DFT results

## wurtzite ZnO (space group P6$_{3}$mc), point defect $\mathrm{Ba_{Zn}}$, neutral defects, 1 × 10²⁰ cm⁻³, directionally averaged
PBEsol (partly with r2SCAN force constants) + T-matrix and Boltzmann transport results
remark: the same calculation in r2SCAN missed its lab check; may not be converged in the phonon mesh
lattice thermal conductivity at 200 K: 35.0 W/(m K)
lattice thermal conductivity at 400 K: 19.4 W/(m K)
lattice thermal conductivity at 600 K: 13.1 W/(m K)

## a 3-atom Nb cluster on bare TaC(100), lowest flat-lying form
r2SCAN+rVV10 results
shortest Nb-Nb distance within the cluster: 2.52 Å
shortest distance to a surface C atom: 2.05 Å
net Bader charge on the cluster: 1.01 e
net Hirshfeld spin moment on the cluster: 1.4 μB
adhesion energy against the free cluster frozen in this shape (positive if bound): 10.51 eV

## a-InGaO (In:Ga = 3:1), In atom (bonded to 6 O; 3.68 Å from the defect) at an O vacancy (charge 0; the missing O was bonded to 2 In and 1 Ga; nearest metals In at 1.6 Å, Ga at 1.6 Å, In at 2.3 Å, In at 3.2 Å and Ga at 3.5 Å)
HSE06 on r2SCAN geometries results
remark: such values missed their lab check, which had only other elements; a learned potential made the glass
quadrupole coupling C_Q of ¹¹⁵In: -380 MHz

## bare Co(0001) surface, reaction SiH2* → SiH* + H* (further dissociation; following SiH4 → SiH3* + H* and then SiH3* → SiH2* + H*; the grafted Si is bonded to three Co of the surface), 0.84 nm² supercell
r2SCAN+rVV10 results
remark: not checked against measurements
reaction energy: -0.20 eV

## CuAl2 (space group I4/mcm), Pt migration by the vacancy mechanism, starting from Pt on Al's site and a vacancy of Al, whose lowest pair has Pt moved to Cu's site
RPBE on r2SCAN geometries results
remark: the same calculation in r2SCAN missed its lab check
activation energy of diffusion at a fixed vacancy concentration: 0.46 eV

## amorphous In-Ga-Zn oxide (In:Ga:Zn = 1:3:6), H atom (neighbours Zn at 1.73 Å (which has 3 O), In at 1.88 Å (5 O); nearest O at 2.55 and 2.67 Å) at an O vacancy with one H 2.3 Å away (charge -1; as H on metal; the missing O was bonded to 1 Ga and 3 Zn; the metals nearest to the vacant site are Ga at 1.5 Å, Zn at 1.7 Å, Zn at 1.7 Å, Zn at 2.6 Å and In at 3.4 Å)
LAK on r2SCAN geometries results
remark: such values missed their lab check, which had only other elements; a learned potential made the glass; metals trap two of the electrons, and in HSE06 such forms are almost never as stable as charge +1
quadrupole coupling C_Q of ²H: 0.065 MHz
field-gradient asymmetry η: 0.09

## amorphous In-Zn oxide (In:Zn = 5:1), In atom (bonded to 4 O at 2.04 to 2.17 Å), defect-free, quenched sample 4
r2SCAN with semicore states results
remark: such values missed their lab check, which had only other elements; a learned potential made the glass
quadrupole coupling C_Q of ¹¹⁵In: -329 MHz

## α-cristobalite SiO$_{2}$(101) with 4.9 × 10¹⁴ NH$_{2}$ cm⁻², etch step (*O)SiF3 + HF(g) + HF(g) → *OH + HF(g) + SiF4(g) (HF breaking the last Si-O back bond, with a second HF as the proton's relay; once the site has reacted with 2 HF), cell area 1.63 nm²
r2SCAN+rVV10 results
remark: not checked against measurements; a better way to the gas may need less; the surface is metastable, as it has a lower form
desorption energy of both gaseous products: 1.17 eV

## dissociation of BOC(CH$_{3}$)(CHC(CH$_{3}$)(O))* into acac* and B* on Mo(111), acac: acetylacetonate
rev-vdW-DF2 results
remark: this method missed its lab check
activation barrier from the adsorbed reactant: 0.82 eV

## *SiH$_{2}$Br$_{2}$ → *SiHBr$_{2}$ + *H on Mo$_{5}$Si$_{3}$(110) (Si-terminated)
harmonic transition-state theory on rev-vdW-DF2 results
remark: this method missed its lab check on barriers; it probably has a faster way to split; no saddle was found on the path
log10 of the forward rate constant in s⁻¹ (200 °C): 12.9
log10 of the forward rate constant in s⁻¹ (300 °C): 13.0
log10 of the forward rate constant in s⁻¹ (400 °C): 13.1
log10 of the backward rate constant in s⁻¹ (300 °C, per site at unit coverages): 6.4
log10 of the reaction probability per collision from the gas (300 °C): 0.0

## a-In–Ga–Zn–O with cation ratio In:Ga:Zn = 4:1:1, O atom (bonded to 1 In, 1 Ga and 1 Zn; 3.44 Å from the defect) at interstitial H (charge -1; as a hydroxyl; nearest metals Zn at 2.4 Å, In at 2.7 Å, In at 3.1 Å, Ga at 3.1 Å and Ga at 3.2 Å)
LAK on r2SCAN geometries results
remark: such values missed their lab check; a learned potential made the glass; it may ionize in a larger cell; metals trap two of the electrons, and in HSE06 such forms are almost never as stable as charge +1; includes a lasting rearrangement of the glass
quadrupole coupling C_Q of ¹⁷O: 3.74 MHz

## a-InGaZnO$_{4}$ model prepared by cooling at 270 K/ps, O atom (neighbours Ga at 1.88 Å (which has 4 O), Zn at 1.98 Å (4 O), In at 2.11 Å (5 O)), sample 7, generated by quenching, no defect introduced, smeared by 1 eV, energy axis anchored to the peak position measured for ZnO
r2SCAN with half a core hole results
remark: not checked against measurements; a learned potential made the glass
peak cross-section of the O K-edge absorption (1st of 3 peaks): 0.77 Mb
peak cross-section of the O K-edge absorption (2nd of 3 peaks): 0.95 Mb
peak cross-section of the O K-edge absorption (3rd of 3 peaks): 1.09 Mb

## clean germanium (001) surface with a 2×1 reconstruction, reaction SiHCl3(g) → SiCl3* + H* (dissociative adsorption; SiCl3 goes to the Sn atom and H to the Ge atom) at neighbouring atoms of two dimers in one row (bare Ge and bare Sn), 2.56 nm² supercell
transition-state theory on RPBE//r2SCAN+rVV10 results
remark: r2SCAN+rVV10 missed its lab check on barriers
log10 of the rate of crossing the barrier in s⁻¹ (from the gas at 1 Torr, per free site, 300 °C): -7.8
log10 of the rate of crossing the barrier in s⁻¹ (from the gas at 1 Torr, per free site, 400 °C): -6.5
log10 of the rate of crossing the barrier in s⁻¹ (from the gas at 1 Torr, per free site, 500 °C): -5.5

## the reaction N2H4* → 2 NH2* on Ru(0001) precovered with 1.9 (MeCp) per nm², 1.59 nm² cell
rev-vdW-DF2 results
remark: this method missed its lab check on clean surfaces' barriers; any barrier to entering the layer is left out
energy of the transition state relative to the gas-phase reactant: -0.83 eV

## GaN(0001), with three Cl for every four top Ga atoms, one impact of a neutral 15 eV Ar atom, incident along the normal, aimed at a point 0.1 Å from the highest atom, which is Cl, on a line that passes 0.13 Å from Cl 2.1 Å above the top and 0.40 Å from Ga at the top, slab at 0 K
r2SCAN molecular dynamics results
remark: not checked against measurements; one trajectory, not a mean
exit angle of the reflected Ar (from the normal): 24 degrees
scattering angle of the reflected Ar (from its incident direction): 156 degrees

## cleavage of CH$_{3}$CHNCH$_{3}$* into CH$_{3}$CNCH$_{3}$* and H* on Al/Cu-terminated η2-CuAl(001) (setting with b shortest and a longest)
rev-vdW-DF2 results
remark: this method missed its lab check
activation barrier from the adsorbed reactant: 0.50 eV
energy of the transition state relative to the gas-phase reactant: -1.31 eV

## 4H-SiC (space group P63mc), Cl on C's site next to P on Si's site, 4H polytype, charge -1, spin 1/2, on the hexagonal site of C and the quasi-cubic site of Si, about C1 symmetry, nucleus: Cl with 2 Si at 2.11 to 2.41 Å, part of the defect, 2.41 Å from the atom with the most spin
r2SCAN on HSE06 geometries results
quadrupole coupling eQVzz/h of ³⁵Cl: -23.8 MHz
net spin on the atom (in its Voronoi cell): 0.020 electrons

## amorphous GeSe, reaction Ge-Se + H2O → Ge-OH + H-Se of one molecule with one Ge-Se bond, lowest found in a search over such bonds
rev-vdW-DF2 on r2SCAN+rVV10 geometries results
remark: barely checked against measurements; a learned potential made the glass; probably about 0.2 eV too low, to judge by coupled cluster on molecules
transition-state energy (relative to the free gas and the empty glass): 0.40 eV

## Hf_Si near the o-Hf$_{0.5}$Zr$_{0.5}$O$_{2}$(100)/a-SiO$_{2}$ interface, 1.0 Å into the amorphous SiO2 from interface 2, at a site bonded to 5 O, Fermi level at the VBM of orthorhombic Hf0.5Zr0.5O2, against hcp Hf and Si
r2SCAN results
remark: one site in one model; not checked against measurements
formation energy (charge +2): -3.76 eV
formation energy (charge +1): -2.57 eV
formation energy (charge 0): -2.00 eV

## slab model of the orthorhombic Pca21 Hf$_{0.5}$Zr$_{0.5}$O$_{2}$ (101) surface (free-standing, 8 cation layers), polar axis c, Hf and Zr in alternate planes, with 1 × (O replaced by N on the positive face and H⁺ added on the negative face) per 37 Å² cell
r2SCAN+rVV10 results
remark: not checked against measurements; sensitive to the arrangement of H; the k-mesh can miss a band edge
electron affinity (from the bulk band edge, polarization's positive face): 2.29 eV

## bare rutile SnO2(110), ordered monolayer of the thiol C11H24S (R-SH → RS* + H*, R = undecyl, H* on a surface anion)
rev-vdW-DF2 results
remark: not checked against measurements; sensitive to the slab's thickness; a small difference, which magnifies errors
reaction energy per added molecule (on going from 2.33 to 3.11 per nm², negative if favourable): -2.2 eV
reaction energy per added molecule (on going from 3.11 to 4.66 per nm², negative if favourable): -0.9 eV

## (111) face of silicon with one hydrogen atom chemisorbed on each outermost atom, band of the torsion of CH3 bonded to N (mixed with the Hf-N stretch of N bonded to two C and Hf; torsion of CH3 bonded to C; one mode per cell) at the reacting site after the step Si-H* + Hf(NEtMe)4 → Si-Hf(NEtMe)3* + HNEtMe, 1.2 nm² surface cell
rev-vdW-DF2 results
remark: the product may have lower forms
harmonic wavenumber: 293 cm-1

## Al$_{8}$SbAs$_{7}$ (space group F$\bar{4}$3m), point defect $\mathrm{Se_{As}}$, ordered alloy, 24g Wyckoff site, 4-fold Al coordination, average bond length 2.47 Å
r2SCAN with HSE06 band edges results
remark: this method missed its lab check
highest stable charge: 1 e
lowest stable charge: 0.00 e

## the reaction TiCpCl3* → Ti(cyclo[CCHCHCHCH])Cl3* + H* on Al-terminated γ-TiAl(110) precovered with 5.8 C2H5 per nm², 1.37 nm² cell
rev-vdW-DF2 results
remark: this method missed its lab check on clean surfaces' barriers; the surface itself rearranges; may include a further rebuilding of the surface; it binds differently on the clean surface
energy of the transition state less that on the clean surface, both relative to the gas: 2.07 eV